DFT results

At the r2SCAN level, W<sub>4</sub>Cr<sub>3</sub> (space group I4/mmm) shows a calculated band gap of 0.00 eV.
According to HSE06, BaMgS<sub>2</sub> (space group Cmcm) has a calculated band gap of 3.22 eV.
At the r2SCAN level, ZrMnFe (space group Amm2) shows a calculated band gap of 0.00 eV.
According to HSE06, K<sub>2</sub>LiGaAs<sub>2</sub> (space group Cmce) has a calculated band gap of 1.55 eV.
At the r2SCAN level, SrMn<sub>2</sub>AsP (space group I4mm) shows a calculated band gap of 0.49 eV.
According to HSE06, BaMo<sub>2</sub>O<sub>2</sub>(P<sub>2</sub>O<sub>7</sub>)<sub>2</sub> (space group P2<sub>1</sub>/c) has a calculated band gap of 3.30 eV.
At the HSE06 level, Hf3ZrC4 (space group Pm-3m) shows a calculated band gap of 0.00 eV.
According to HSE06, C<sub>14</sub>H<sub>20</sub>O<sub>3</sub> (space group P-1) has a calculated band gap of 5.76 eV.
At the HSE06 level, Bi2ScCrO6 (space group P21/c) shows a calculated band gap of 3.38 eV.
According to HSE06, C6H5N5 (space group P-1) has a calculated band gap of 4.84 eV.
At the HSE06 level, Bi4SnSe7 (space group P-3m1) shows a calculated band gap of 0.74 eV.
At the HSE06 level, Ba<sub>6</sub>La<sub>2</sub>Al<sub>4</sub>O<sub>15</sub> (space group P2/c) shows a calculated band gap of 5.68 eV.